Computed values

crystal  space group  method  remark  result  experiment
In₄Pd₅Sc  P4/mmm  r²SCAN  -  bulk modulus B_0 130 GPa  -
VF₄  I4/mmm  r²SCAN+U+rVV10  -  formation energy from the elements -2.98 eV per atom  VF4 (hexagonal): formation enthalpy = -1421 kJ/mol
GaRh₂Zr₂  Immm  r²SCAN  -  formation energy from the elements -0.81 eV per atom  -
MgSb₂Se₄  Cmc2₁  r²SCAN+rVV10  -  minimum Sb–Se interatomic distance 2.61 angstrom; minimum Mg–Se interatomic distance 2.69 angstrom  -
Ga₅Mg₄  C2/m  r²SCAN  -  elastic modulus c46 0.4 GPa  -
Sr₄PCl₅  Immm  HSE  -  theoretical minimum direct band gap 2.69 eV; theoretical band gap including spin-orbit coupling 2.68 eV  -
CrRb₂O₃  C2/c  r²SCAN+U  -  total magnetic moment per atom 0.33 μB/atom  -
TiAgLaO₄  P4/nmm  r²SCAN  -  average electron effective mass 0.81 m_e  -
EuRbFr₂F₆  Fm3̄m  r²SCAN  -  ΔE to next VB (same spin) 0.00 eV; energy distance to the opposite-spin VBM 2.01 eV  -
InAuNb₄  Cmmm  r²SCAN  metallic, and in good metals electrons carry most of the heat  electronic contribution to the thermal conductivity at 300 K (Wiedemann–Franz law) 36 W/(m K); Pugh's ductility index (B/G) 2.63; P-wave velocity V_P 4.90 km s⁻¹; transverse sound velocity 2.46 km s⁻¹; average acoustic velocity 2.76 km s⁻¹; Debye temp. 312 K; theoretical minimum κ_L 0.79 W/(m K)  -
Zn₂MgCs₂Se₄  C2/m  HSE  -  theoretical energy band gap 3.21 eV  -
Zn₄Ba₃Si₄  Immm  r²SCAN  -  electronic density of states at the Fermi level N(E_F) 0.23 per eV per atom  -
GaIrSc₂  P4/mmm  r²SCAN  -  atomic volume 17.5 Å^3/atom  -
Rb3Re2NCl10  I4/mmm  r²SCAN+rVV10 shifted to the HSE06 gap  -  theoretical onset energy in excess of the band gap E_g 0.29 eV; absorption threshold for vertical transitions at α = 10 μm⁻¹ 2.87 eV; optical absorption coefficient for vertical transitions at a wavelength of 589 nm 0.00 per μm; maximum theoretical PV efficiency for a 0.5-micrometer-thick absorber (direct absorption only) 6.9 %  -
Al₃Ru₂NiZr₂Hf  Amm2  r²SCAN  -  density of states at the Fermi energy including spin-orbit interaction 0.60 per eV per atom; cohesive energy per atom with spin-orbit coupling (SOC) 5.66 eV per atom  -
Au₃CuPd₂  Cmmm  r²SCAN  -  electronic density of states at the Fermi level N(E_F) 0.37 per eV per atom  -
Ta₂La₃N₅Se₂  I4/mmm  r²SCAN  -  Pugh's ductility index (B/G) 1.71; P-wave velocity V_P 5.20 km s⁻¹; transverse sound velocity 2.98 km s⁻¹; average acoustic velocity 3.31 km s⁻¹; Debye temp. 384 K; theoretical minimum κ_L 0.94 W/(m K)  -
TiCu4ZnGa2  P4/mmm  r²SCAN  -  ρλ along the worst axis 19.0 ×10⁻¹⁶ Ω m²  -
Zr4Ni2S  C2/m  r²SCAN  -  shortest Ni–Ni distance 2.45 angstrom; minimum Zr–S interatomic distance 2.51 angstrom  -
MgYCsI₆  P312  r²SCAN+rVV10  -  mean Bader atomic volume of cesium 40.7 Å³; mean Bader atomic volume of yttrium 15.9 Å³; mean Bader atomic volume of magnesium 6.6 Å³; mean Bader atomic volume of iodine 53.5 Å³  -
C10H10O4  P-1  HSE  -  theoretical minimum direct band gap 5.99 eV; theoretical band gap including spin-orbit coupling 5.97 eV  -
RbMgTiF6  Imma  r²SCAN+U  -  Mg quadrupolar coupling constant C_Q (absolute value) 6.86 MHz; highest ν_NQR(Mg) 2.05 MHz; V_zz at the Ti nucleus 6.31 ×10²¹ V/m²; titanium electric field gradient (EFG) asymmetry parameter 0.83; Ti quadrupolar coupling constant C_Q (absolute value) 37.7 MHz; highest ν_NQR(Ti) 7.48 MHz  -
InPd₄Mg₃  I4/mmm  r²SCAN  -  spectral position of the reflectivity minimum 400 nm; dip reflectance 35 %  -
ZnRuCa  Imma  r²SCAN  -  theoretical energy band gap 0.00 eV  -
Ba2CaZn  P4/mmm  r²SCAN  -  unscreened Drude ħω_p 3.13 eV; lowest bare plasma energy over all polarisations 2.92 eV; lowest plasmon energy 7.69 eV; localized surface plasmon resonance quality factor −ε_1/ε_2 at 633 nm 1.0; solar absorptance α_s (opaque) 39 %; daylight transmittance of a 10 nm film 51 %  -
CsTlFeBr4  P21/m  r²SCAN+U+rVV10  -  atomic volume 34.5 Å^3/atom  -
AlZn₆  P4/nbm  r²SCAN  -  partial DOS of Zn 3d states at E_F per eV and Zn atom 0.006; partial DOS of Al 3p states at E_F per eV and Al atom 0.34  -
NbSeS  P6₃mc  r²SCAN+rVV10  -  convex hull distance ΔE_hull 10 meV per atom; atomization energy per atom 5.30 eV per atom; ρ 5.41 g/cc  -
LiHg2I  Cmcm  r²SCAN+rVV10  -  unscreened Drude ħω_p 3.34 eV; lowest bare plasma energy over all polarisations 0.10 eV; lowest plasmon energy 4.11 eV; interband absorption onset energy 0.66 eV; photon-energy span of the clear window above the plasmon 0.00 eV; localized surface plasmon resonance quality factor −ε_1/ε_2 at 633 nm 0.03  -
YbBPO5  P3221  r²SCAN shifted to the HSE06 gap + SOC  -  refractive index for 589 nm light polarised normal to the c axis 1.73; refractive index n in the crystallographic c direction at λ = 589 nm 1.74  -
NiCa₃Sr  Pmn2₁  r²SCAN+rVV10  -  partial DOS of Sr 4d states at E_F per eV and Sr atom 0.70; partial DOS of Ca 3d states at E_F per eV and Ca atom 0.37; partial DOS of Ni 3d states at E_F per eV and Ni atom 0.11  -
PbBF₄Br  C2/m  r²SCAN+rVV10  -  c-axis hole effective mass 0.54 m_e  -